compound & space group & case & theory & remark & result \\
\hline
Cd5HgS3Se3 & Cm, no. 8 & - & DFT-PBEsol & - & calculated maximum bandgap in the neighbourhood of the Fermi energy 0.431 eV; calculated energy gap between occupied and unoccupied states 0.431 eV \\
Sc5PdNi4 & P4/mmm & (110) surface, 4.5 Å film & DFT-r2SCAN & - & nearest-neighbor distance averaged over all atoms 2.494 Å; slab thickness between the outermost nuclei 2.392 Å; shortest nearest-neighbor distance 2.461 Å \\
CrRh2Sn & P4/mmm & Pt substituting for Rh, 1 in 16 & DFT-PBEsol & - & substitutional energy -0.05 eV \\
La3Cu4P4O2 & I4/mmm, no. 139 & neutral P vacancy (V(P)) (5-fold site), 26-atom simulation cell & DFT-r2SCAN & - & average outward breathing displacement of the defect's nearest neighbours 0.111 Å; greatest distance moved by any host atom 0.173 Å \\
S & P32 & Li substituting for S (site 2 of 2), 1 in 27 & r2SCAN+D3(BJ) & - & average of the 2 shortest interatomic distances from the doping site 2.510 Å; relative change in volume per atom -1.108 % \\
Fe11Si5 & Pm-3m & Ge substituting for Si (site 2 of 3), 1 in 10 & optB86b-vdW & doubtful: the average over energy may be far from the value at the Fermi level itself, and can even change the other way & spin polarization near the Fermi level 37.15 % \\
NbMn4P2 & P42/mnm & (100) surface, 13.4 Å film & MACE-MPA-0 (machine-learned potential) & - & surface formation energy 1.95 J m⁻² \\
zirconium niobium nitride ZrNbN2 & P63mc, no. 186 & neutral interstitial H atom (H(i)), 32-atom simulation cell & AM05 & - & near-Fermi-level density of states (DOS, window half-width ≈ 0.4 eV) 0.348 states/eV per atom \\
Ni-Zn-Al compound NiZnAl4 & I41/amd, no. 141 & (110) slab, 8.2 Å slab & DFT-r2SCAN & - & surface formation energy 1.44 J m⁻² \\
Co-Pt-Ni compound Co2PtNi & P4/mmm, no. 123 & neutral Co-on-Ni antisite defect (Co(Ni)), 32-atom simulation cell & DFT-r2SCAN & - & average outward breathing displacement of the defect's nearest neighbours -0.004 Å; greatest distance moved by any host atom 0.020 Å \\
La6AlTe2 & P-62m & (10-10) surface, 7.5 Å film & DFT-HSE06 & - & work function 2.86 eV \\
In4GaTe3Se2 & R-3m & - & DFT-r2SCAN & - & volume 27.2 Å³/atom \\
Hf3VS2Se6 & Cm & neutral S vacancy (next to 1 Hf and 2 V), 36-atom cell & rVV10 & - & near-Fermi-level density of states (DOS, window half-width ≈ 0.4 eV) 0.261 states/eV per atom; spin polarization near the Fermi level 67.71 %; net μ_spin per cell 5 Bohr magnetons; highest spin magnetic moment among all atomic sites 1.744 Bohr magnetons \\
lithium tantalum oxide LiTaO2 & P63/mmc, no. 194 & (11-20) slab, 5.8 Å slab & DFT-PBEsol & - & work function 3.13 eV \\
(11-20) ordered In0.4Al0.6P0.8Sb0.2 surface & R3m, no. 160 & 8.2 Å slab & DFT-HSE06 & - & calculated minimum direct energy gap 1.953 eV \\
ordered Sn0.25Si0.25Ge0.5 & Pm, no. 6 & neutral Sn vacancy (V(Sn)) (next to 3 Ge and 1 Sn), 32-atom supercell, referenced to the pure elements & DFT (LDA) & doubtful: it includes the strain energy of another functional's geometry & formation energy 2.69 eV \\
(001) ordered Cs0.2Rb0.8Br surface & I4/mmm, no. 139 & 17.3 Å slab & HISS+SOC & - & conduction band minimum below the vacuum level 1.21 eV \\
Rb-Na-Tl-Bi compound RbNaTlBi & - & film, in (11-20) orientation,, thickness: approx. 11 Å, indexing: ordered cell & TM & - & valence band maximum below the vacuum level 2.94 eV \\
lanthanum iridium selenide LaIr4Se8 & R-3m, no. 166 & substitutional I on the Se site (I(Se)) (site 1 of 2), 1 of 16 replaced & DFT-r2SCAN & - & unit cell dimension a 7.613 Å; lattice parameter c 18.60 Å; average of the 3 shortest interatomic distances from the doping site 2.738 Å; relative change in volume per atom 0.875 % \\
Mg-Au-Bi compound Mg8Au3Bi2 & Cmmm, no. 65 & neutral Mg vacancy (V(Mg)) (11-fold site), 26-atom simulation cell & DFT-r2SCAN & - & near-Fermi-level density of states (DOS, window half-width ≈ 0.4 eV) 0.301 states/eV per atom \\
hafnium cobalt germanide HfCoGe & P4/nmm, no. 129 & neutral Co vacancy (V(Co)), 24-atom simulation cell & DFT (LDA) & - & near-Fermi-level density of states (DOS, window half-width ≈ 0.4 eV) 0.727 states/eV per atom \\
alpha′-Ag3In & Pm-3m & Rh substituting for Ag, 1 in 24 & DFT-r2SCAN & - & substitutional energy -0.26 eV \\
Zr-Pd-In compound ZrPd2In & - & film, in (110) orientation,, thickness t ≈ 7 Å & DFT-PBEsol & - & near-Fermi-level density of states (DOS, window half-width ≈ 0.2 eV) 0.757 states/eV per atom \\
Y-In compound Y3In4 & R-3, no. 148 & neutral interstitial B atom (B(i)), 28-atom host supercell, Y-rich regime & DFT (LDA) & doubtful: it includes the strain energy of another functional's geometry & formation energy 0.97 eV \\
Ir-Pt compound Ir5Pt & Cmmm, no. 65 & (010) slab, 17.3 Å slab & HSEsol & - & near-Fermi-level density of states (DOS, window half-width ≈ 0.2 eV) 0.881 states/eV per atom \\
Cs2PoAt6 & Fm-3m & - & PET-MAD-S 1.6 (machine-learned potential) & - & enthalpy of formation -1.08 eV atom⁻¹ \\
MgCd6Se6Te & R3m & neutral Cd vacancy (site 3 of 6), 42-atom cell, from the pure elements & PET-MAD-S 1.6+D3(BJ) (machine-learned potential) & - & formation energy 3.45 eV \\
Sn4S7Te & Pm & neutral S-on-Sn antisite (site 1 of 4), 24-atom cell & r2SCAN+D3(BJ) & - & near-Fermi-level density of states (DOS, window half-width ≈ 0.4 eV) 0.108 states/eV per atom \\
Hf6NS & P-31c & neutral Kr interstitial, 32-atom cell & DFT-r2SCAN & - & greatest distance moved by any host atom 0.290 Å \\
Zr-Ag compound ZrAg5 & C2/m, no. 12 & - & SCAN+rVV10 & doubtful: it includes the strain energy of another functional's geometry & enthalpy of formation -0.01 eV atom⁻¹ \\
Ni-In-Ga compound Ni2InGa2 & P-3m1, no. 164 & (0001) slab, 9.7 Å slab & mBEEF & - & near-Fermi-level density of states (DOS, window half-width ≈ 0.2 eV) 0.357 states/eV per atom \\
zirconium niobium tin telluride ZrNbSn2Te8 & Pm, no. 6 & - & r2SCAN+D3(BJ) & - & mean interatomic distance between tellurium and its 3 nearest neighbouring atoms 2.919 Å \\